Calculated properties

formula  case  theory  remark  initial-state gallium 1s core-electron binding energy minus its mean value in the film without defects [eV]  Ga 1s binding energy shift in the initial-state approximation, relative to the same atom without the defect [eV]
amorphous InGaZnO4  Ga atom (bonded to 4 O; 2.89 Å from the defect) at an O vacancy holding two H (charge +2; as one H on metal and a hydroxyl; the missing O was bonded to 2 In, 1 Ga and 1 Zn; nearest metals In at 2.0 Å, Zn at 2.1 Å, Ga at 2.3 Å, In at 2.8 Å and Zn at 3.2 Å)  r2SCAN  not checked against measurements; a learned potential made the glass; without the cell's charged background, about 0.2 eV higher per unit of positive charge; with the core hole its sign may differ  0.08  0.14